DFT results

[TPSS] MoP2 [#205]: magnetic moment per atom = 0.74 μ_B/atom
[DFT (PBEsol)] Zr4Ir2Co [#166]: magnetic moment per atom = 0.13 μ_B/atom
[DFT (r2SCAN)] CeIn2 [#65]: magnetic moment per atom = 0.00 μ_B/atom
[DFT (PBEsol)] L21 MnCo2Ge, biaxially strained by +0.8% in the (001) plane: magnetic moment per atom = 1.25 μ_B/atom; vs expt.: unstrained MnCo2Ge (Fm-3m): saturation moment per atom = 1.33 μB (bulk)
[DFT (LDA)] V2OH2F2 [#15]: magnetic moment per atom = 0.57 μ_B/atom
[DFT (r2SCAN)] NiFe2TiO6 [#146]: magnetic moment per atom = 0.80 μ_B/atom
[DFT (r2SCAN)] VSTe [#24], same cell size and shape as SnSTe: magnetic moment per atom = 0.33 μ_B/atom
[OFR2] Ca2CoAlO6 [#12]: magnetic moment per atom = 0.20 μ_B/atom
[mBEEF] Rb3MnO4 [#121], pressurized to 2 GPa: magnetic moment per atom = 0.25 μ_B/atom
[HSE03] UCo5Si3 [#123]: magnetic moment per atom = 0.90 μ_B/atom
[rSCAN] bcc Co: magnetic moment per atom = 1.91 μ_B/atom; vs expt.: saturation moment per atom = 1.41 μB (bcc)
[hybrid DFT (HSE06)] Fe8Co4PbGe3 [#215]: magnetic moment per atom = 1.85 μ_B/atom
[rVV10] Mn2Ga2Se5 [#164] (remark: not the ground state): magnetic moment per atom = 1.04 μ_B/atom
[DFT (r2SCAN)] CoAg [#166]: magnetic moment per atom = 0.94 μ_B/atom
[DFT (PBEsol)] Co3CuNi4 [#8], biaxially strained by -1.5% in the (001) plane: magnetic moment per atom = 0.91 μ_B/atom
[DFT (PBEsol)] TiCo4Ni [#216]: magnetic moment per atom = 0.88 μ_B/atom